crystal & functional & shortest bond from adsorbate C to surface Mo [Å] & shortest bond from adsorbate H to surface Mo [Å] & longest C-H bond length within the adsorbate [Å] & longest C-C bond length within the adsorbate [Å] \\
\hline
CH₃CHCH₂ on Mo(321) & rev-vdW-DF2 & 2.19 & 2.17 & 1.13 & 1.51 \\